Computed values

At the DD-PBE0 level, N_O in low-density a-InGaZnO4 (5.24 g/cm³) (in place of an O atom that had two Ga neighbors at 1.81 and 1.86 Å and one Zn neighbor at 2.00 Å) (remark: a learned potential made the glass; not checked against measurements, and a related check on crystals missed; one site in one model; includes a lasting rearrangement of the glass) shows a transition level below conduction band (+1/-1) of 1.39 eV and a transition level above valence band (+1/-1) of 2.46 eV.